DFT results

formula & space group & system & theory & remark & axial ⁹¹Zr hyperfine coupling b (A∥ = a + 2b) [MHz] \\
\hline
monoclinic ZrO2 & P21/c & Hf on Zr's site next to interstitial O, charge -1, spin 1/2, about C1 symmetry, nucleus: Zr with 8 O at 2.06 to 2.37 Å, 2.35 Å from the atom with the most spin & HSE06 & this charge is never the stable one; the isotropic part lacks core polarization & -0.39 \\